Br atom elimination from InBr₂ upon gas-phase electron capture to leave the InBr⁻ anion
functional: r2SCAN-D4//ωB97X-D3(BJ)
remark: not checked against measurements
thermochemical threshold energy at 0 K: 1.02 eV

gas-phase negative ion formation via e⁻ + TaCl₂I → TaClI + Cl⁻
functional: ωB97M-V//ωB97X-D3(BJ)
remark: not checked against measurements; a ground state's spin is unsure
thermochemical threshold energy at 0 K: 1.28 eV

gas-phase dissociative electron attachment e⁻ + Mo(NtBu)2H → Mo(NtBu)2⁻ + H
functional: B2GP-PLYP-D3(BJ)//ωB97X-D3(BJ)
remark: not checked against measurements
thermochemical threshold energy at 0 K: 2.09 eV

gas-phase DI process e⁻ + MoO₂(OH)₂ → 2e⁻ + MoO₂(OH)⁺ + OH
functional: PBE0-D3(BJ)//ωB97X-D3(BJ)
remark: not checked against measurements
thermochemical threshold energy at 0 K: 13.52 eV

the gas-phase dissociative electron attachment e⁻ + Ni(EtCp)F → NiF + EtCp⁻
functional: B2GP-PLYP-D3(BJ)//ωB97X-D3(BJ)
remark: not checked against measurements
thermochemical threshold energy at 0 K: 1.41 eV

the gas-phase dissociative ionization e⁻ + HCOOMe → OCH3⁺ (rearranged) + HCO + 2 e⁻, parent molecule: methyl formate
functional: CCSD(T)//ωB97X-D3(BJ)
thermochemical threshold energy at 0 K: 11.39 eV

Sb–S bond cleavage on electron attachment to gas-phase SbS giving S⁻ and neutral Sb
functional: CCSD(T)//ωB97X-D3(BJ)
remark: not checked against measurements
thermochemical threshold energy at 0 K: 1.44 eV

gas-phase dissociative electron attachment e⁻ + SiCl3(OPh) → SiCl3⁻ + OPh
functional: PBE0-D3(BJ)//ωB97X-D3(BJ)
remark: not checked against measurements
thermochemical threshold energy at 0 K: 1.15 eV

gas-phase electron-impact dissociative ionization CFBrI + e⁻ → I⁺ + CFBr + 2e⁻
functional: B2GP-PLYP-D3(BJ)//ωB97X-D3(BJ)
remark: not checked against measurements
thermochemical threshold energy at 0 K: 11.64 eV

gas-phase electron-impact dissociative ionization TeOF₃ + e⁻ → O⁺ + TeF₃ + 2e⁻
functional: r2SCAN-D4//ωB97X-D3(BJ)
remark: not checked against measurements
thermochemical threshold energy at 0 K: 16.83 eV

the gas-phase ion-pair formation e⁻ + GaCpCl2 → GaCl2⁻ + Cp⁺ + e⁻
functional: B2GP-PLYP-D3(BJ)//ωB97X-D3(BJ)
remark: not checked against measurements
thermochemical threshold energy at 0 K: 7.90 eV

gas-phase ion-pair formation e⁻ + Mo(PhEt)(CO)3 → Mo(PhEt)(CO)2⁻ + CO⁺ + e⁻, PhEt: ethylbenzene
functional: B2GP-PLYP-D3(BJ)//ωB97X-D3(BJ)
remark: not checked against measurements
thermochemical threshold energy at 0 K: 15.08 eV